Calculated properties

DFT-r2SCAN run on orthorhombic BaB4S7 (#31), calculated at 300 K finished: lattice thermal conductivity within one 100 nm grain (a) = 2.2 W/(m K), lattice thermal conductivity within one 100 nm grain (b) = 3.9 W/(m K), lattice thermal conductivity within one 100 nm grain (c) = 4.1 W/(m K)
DFT-r2SCAN run on orthorhombic strontium scandate (#63), calculated at 300 K finished: lattice thermal conductivity within one 100 nm grain (a) = 9.0 W/(m K), lattice thermal conductivity within one 100 nm grain (b) = 4.1 W/(m K), lattice thermal conductivity within one 100 nm grain (c) = 4.6 W/(m K)
r2SCAN+rVV10 run on orthorhombic Cu3NbTe2Se2 (#35), calculated at 300 K finished: lattice thermal conductivity within one 100 nm grain (a) = 3.0 W/(m K), lattice thermal conductivity within one 100 nm grain (b) = 2.9 W/(m K), lattice thermal conductivity within one 100 nm grain (c) = 2.7 W/(m K)
DFT-r2SCAN run on tetragonal BeCdGe2As4 (#82), calculated at 300 K finished: lattice thermal conductivity within one 100 nm grain (a) = 6.0 W/(m K), lattice thermal conductivity within one 100 nm grain (b) = 6.0 W/(m K), lattice thermal conductivity within one 100 nm grain (c) = 4.1 W/(m K)
r2SCAN+U run on Fe3Ge2O8 (P21/c), at 600 K finished: lattice thermal conductivity within one 100 nm grain (a) = 2.6 W/(m K), lattice thermal conductivity within one 100 nm grain (b) = 3.0 W/(m K), lattice thermal conductivity within one 100 nm grain (c) = 2.7 W/(m K)
DFT-r2SCAN run on monoclinic YCrOTe2 (#12), calculated at 600 K (remark: metallic, and in good metals electrons carry most of the heat; the lattice part leaves out scattering by electrons, so may be too high) finished: lattice thermal conductivity within one 100 nm grain (a) = 1.2 W/(m K), lattice thermal conductivity within one 100 nm grain (b) = 2.1 W/(m K), lattice thermal conductivity within one 100 nm grain (c) = 0.81 W/(m K)
DFT-r2SCAN run on Li8PbO6 (R-3), at 300 K finished: lattice thermal conductivity within one 100 nm grain (a) = 2.9 W/(m K), lattice thermal conductivity within one 100 nm grain (b) = 2.9 W/(m K), lattice thermal conductivity within one 100 nm grain (c) = 3.1 W/(m K)
r2SCAN+rVV10 run on Ba2Zr6BCl17 (I4/m), at 300 K finished: lattice thermal conductivity within one 100 nm grain (a) = 0.51 W/(m K), lattice thermal conductivity within one 100 nm grain (b) = 0.51 W/(m K), lattice thermal conductivity within one 100 nm grain (c) = 0.69 W/(m K)
r2SCAN+rVV10 run on rhombohedral TlNdS2 (thallium neodymium sulfide) (#166), calculated at 300 K finished: lattice thermal conductivity within one 100 nm grain (a) = 1.9 W/(m K), lattice thermal conductivity within one 100 nm grain (b) = 1.9 W/(m K), lattice thermal conductivity within one 100 nm grain (c) = 0.83 W/(m K)
r2SCAN+U run on monoclinic SrFe2(SeO3)4 (#10), calculated at 600 K finished: lattice thermal conductivity within one 100 nm grain (a) = 1.3 W/(m K), lattice thermal conductivity within one 100 nm grain (b) = 2.1 W/(m K), lattice thermal conductivity within one 100 nm grain (c) = 1.4 W/(m K)
DFT-r2SCAN run on orthorhombic LaMgB3O7 (#67), calculated at 600 K finished: lattice thermal conductivity within one 100 nm grain (a) = 5.2 W/(m K), lattice thermal conductivity within one 100 nm grain (b) = 5.7 W/(m K), lattice thermal conductivity within one 100 nm grain (c) = 3.5 W/(m K)
DFT-r2SCAN run on MgBeSe2 (I-42d), at 600 K finished: lattice thermal conductivity within one 100 nm grain (a) = 5.5 W/(m K), lattice thermal conductivity within one 100 nm grain (b) = 5.5 W/(m K), lattice thermal conductivity within one 100 nm grain (c) = 4.9 W/(m K)
DFT-r2SCAN run on monoclinic Ca2Mg(BO3)2 (#12), calculated at 300 K finished: lattice thermal conductivity within one 100 nm grain (a) = 3.4 W/(m K), lattice thermal conductivity within one 100 nm grain (b) = 3.7 W/(m K), lattice thermal conductivity within one 100 nm grain (c) = 3.0 W/(m K)
r2SCAN+U run on monoclinic VP2O7 (#15), calculated at 600 K finished: lattice thermal conductivity within one 100 nm grain (a) = 3.0 W/(m K), lattice thermal conductivity within one 100 nm grain (b) = 3.2 W/(m K), lattice thermal conductivity within one 100 nm grain (c) = 3.2 W/(m K)
DFT-r2SCAN run on PKU-5 (Al4B6O15), at 300 K finished: lattice thermal conductivity within one 100 nm grain (a) = 5.6 W/(m K), lattice thermal conductivity within one 100 nm grain (b) = 5.6 W/(m K), lattice thermal conductivity within one 100 nm grain (c) = 13 W/(m K)
r2SCAN+rVV10 run on monoclinic tantalum oxytribromide (#12), calculated at 300 K finished: lattice thermal conductivity within one 100 nm grain (a) = 0.44 W/(m K), lattice thermal conductivity within one 100 nm grain (b) = 7.0 W/(m K), lattice thermal conductivity within one 100 nm grain (c) = 0.39 W/(m K)
DFT-r2SCAN run on PbFCl-type zirconium oxysulfide, calculated at 600 K finished: lattice thermal conductivity within one 100 nm grain (a) = 8.0 W/(m K), lattice thermal conductivity within one 100 nm grain (b) = 8.0 W/(m K), lattice thermal conductivity within one 100 nm grain (c) = 3.8 W/(m K)
r2SCAN+U run on SrCo2(AsO4)2 (R-3), at 300 K finished: lattice thermal conductivity within one 100 nm grain (a) = 1.3 W/(m K), lattice thermal conductivity within one 100 nm grain (b) = 1.3 W/(m K), lattice thermal conductivity within one 100 nm grain (c) = 1.0 W/(m K)
DFT-r2SCAN run on Ti2Pt2GaSb (I-42d), at 600 K finished: lattice thermal conductivity within one 100 nm grain (a) = 4.2 W/(m K), lattice thermal conductivity within one 100 nm grain (b) = 4.2 W/(m K), lattice thermal conductivity within one 100 nm grain (c) = 4.1 W/(m K)
r2SCAN+U run on TiNb3O6 (R-3), at 300 K finished: lattice thermal conductivity within one 100 nm grain (a) = 5.5 W/(m K), lattice thermal conductivity within one 100 nm grain (b) = 5.5 W/(m K), lattice thermal conductivity within one 100 nm grain (c) = 6.7 W/(m K)
DFT-r2SCAN run on monoclinic rubidium neodymium tetraphosphate (#15), calculated at 600 K finished: lattice thermal conductivity within one 100 nm grain (a) = 0.96 W/(m K), lattice thermal conductivity within one 100 nm grain (b) = 0.92 W/(m K), lattice thermal conductivity within one 100 nm grain (c) = 0.82 W/(m K)
DFT-r2SCAN run on CaGeF (R-3m), at 600 K finished: lattice thermal conductivity within one 100 nm grain (a) = 1.8 W/(m K), lattice thermal conductivity within one 100 nm grain (b) = 1.8 W/(m K), lattice thermal conductivity within one 100 nm grain (c) = 1.6 W/(m K)
DFT-r2SCAN run on monoclinic Na4ScSbO6 (#5), calculated at 300 K finished: lattice thermal conductivity within one 100 nm grain (a) = 4.2 W/(m K), lattice thermal conductivity within one 100 nm grain (b) = 3.8 W/(m K), lattice thermal conductivity within one 100 nm grain (c) = 3.1 W/(m K)
DFT-r2SCAN run on RbKAgF6 (Cm), at 300 K finished: lattice thermal conductivity within one 100 nm grain (a) = 0.84 W/(m K), lattice thermal conductivity within one 100 nm grain (b) = 0.90 W/(m K), lattice thermal conductivity within one 100 nm grain (c) = 0.64 W/(m K)
DFT-r2SCAN run on monoclinic Li2In2SiS6 (#9), calculated at 600 K finished: lattice thermal conductivity within one 100 nm grain (a) = 0.94 W/(m K), lattice thermal conductivity within one 100 nm grain (b) = 0.70 W/(m K), lattice thermal conductivity within one 100 nm grain (c) = 0.99 W/(m K)
DFT-r2SCAN run on tetragonal CaAgF4 (calcium silver fluoride) (#140), calculated at 300 K finished: lattice thermal conductivity within one 100 nm grain (a) = 2.8 W/(m K), lattice thermal conductivity within one 100 nm grain (b) = 2.8 W/(m K), lattice thermal conductivity within one 100 nm grain (c) = 3.3 W/(m K)
r2SCAN+U run on monoclinic AgFeF5 (silver iron fluoride) (#15), calculated at 300 K finished: lattice thermal conductivity within one 100 nm grain (a) = 2.1 W/(m K), lattice thermal conductivity within one 100 nm grain (b) = 2.4 W/(m K), lattice thermal conductivity within one 100 nm grain (c) = 2.1 W/(m K)
DFT-r2SCAN run on monoclinic Ba2Mg2As2O (#12), calculated at 300 K finished: lattice thermal conductivity within one 100 nm grain (a) = 1.7 W/(m K), lattice thermal conductivity within one 100 nm grain (b) = 1.5 W/(m K), lattice thermal conductivity within one 100 nm grain (c) = 1.3 W/(m K)
DFT-r2SCAN run on tetragonal Na2Fe2OSe2 (#139), calculated at 300 K finished: lattice thermal conductivity within one 100 nm grain (a) = 3.2 W/(m K), lattice thermal conductivity within one 100 nm grain (b) = 3.2 W/(m K), lattice thermal conductivity within one 100 nm grain (c) = 1.1 W/(m K)
DFT-r2SCAN run on orthorhombic Gd5Lu3O12 (gadolinium lutetium oxide) (#24), calculated at 600 K finished: lattice thermal conductivity within one 100 nm grain (a) = 3.3 W/(m K), lattice thermal conductivity within one 100 nm grain (b) = 3.4 W/(m K), lattice thermal conductivity within one 100 nm grain (c) = 3.2 W/(m K)
r2SCAN+U run on usovite-type Ba2CaCuCr2F14, calculated at 300 K finished: lattice thermal conductivity within one 100 nm grain (a) = 0.95 W/(m K), lattice thermal conductivity within one 100 nm grain (b) = 1.3 W/(m K), lattice thermal conductivity within one 100 nm grain (c) = 1.1 W/(m K)
r2SCAN+U run on tetragonal SrNi2V2O8 (strontium nickel vanadium oxide) (#110), calculated at 600 K finished: lattice thermal conductivity within one 100 nm grain (a) = 1.2 W/(m K), lattice thermal conductivity within one 100 nm grain (b) = 1.2 W/(m K), lattice thermal conductivity within one 100 nm grain (c) = 1.6 W/(m K)